Calculated properties

Formula & Space group & Case & Method & Remark & Result \\
\hline
PtGeS & Pca21 & - & HSE06 with spin–orbit coupling & - & S_undoped(900 K) with DOS scattering -633 μV/K \\
W3MoTe8 & P-6m2, No. 187 & mobile holes (h⁺) & r²SCAN with spin–orbit coupling & The undoped crystal's own electrons and holes change the coefficient by 10 μV/K or more up to 10¹⁸ per cm³ at 600 K and up to 10¹⁹ at 900 K, and the second set's often at heavier doping and lower temperature too. Those values hang on the gap, and on giving electrons and holes the same relaxation time. r2SCAN usually makes a gap too narrow & thermopower S with 1e+18 carriers/cm³ at 600 K 544 μV/K; thermopower S with 1e+19 carriers/cm³ at 600 K 366 μV/K; thermopower S with 1e+20 carriers/cm³ at 600 K 182 μV/K; thermopower S with 1e+21 carriers/cm³ at 600 K 69 μV/K \\
InGe2NbO8 & I-4m2, No. 119 & - & r²SCAN & - & Kurtz–Perry effective second-harmonic generation coefficient d_KP 2.24 pm/V; largest nonlinear optical coefficient d with fundamental and second harmonic polarised in the same direction 3.06 pm/V; nonlinear optical Miller delta δ_M 0.050 pm/V \\
SrAg2GeSe4 & I222, No. 23 & - & HSE06 with spin–orbit coupling & - & Seebeck coefficient S_a of the undoped material at 600 K -53 μV/K; Seebeck coefficient S_a of the undoped material at 900 K -29 μV/K; thermoelectric power of the undoped crystal parallel to the b axis at 600 K 66 μV/K; thermoelectric power of the undoped crystal parallel to the b axis at 900 K 73 μV/K; c-axis Seebeck coefficient α_c (undoped, T = 600 K) -276 μV/K; c-axis Seebeck coefficient α_c (undoped, T = 900 K) -200 μV/K \\
pyroxene-type iron metagermanate & - & - & HSE06 & - & electronic contribution to the dielectric constant 3.65; refractive index n 1.91; linear birefringence 0.053; normal-incidence reflectivity from ε_∞ 0.098; electronic part of the polarisability (α_el) 6.42 Å³ per formula unit \\
zincblende beryllium telluride & - & - & r²SCAN & - & specific heat capacity at 300 K 0.307 J/(g K) \\
ScInTe3 & Cmc21, No. 36 & - & r²SCAN+rVV10 and r²SCAN & - & wavenumber of the most intense Raman band 119 cm⁻¹; Raman peak area percent (strongest line) 35; absolute Raman efficiency of the dominant peak 10000 ×10⁻⁹ per cm per sr; Raman efficiency summed over all modes 30000 ×10⁻⁹ per cm per sr; Tr(ε_∞)/3 9.65 \\
monoclinic Cu2SiS3 & - & - & r²SCAN & signs depend on the cell's orientation & 33 component of the linear electro-optic tensor r 5.40 pm/V; 11 component of the linear electro-optic tensor r 3.95 pm/V; 31 component of the linear electro-optic tensor r -2.74 pm/V; 42 component of the linear electro-optic tensor r 2.48 pm/V; 23 component of the linear electro-optic tensor r 1.99 pm/V; 51 component of the linear electro-optic tensor r 1.40 pm/V \\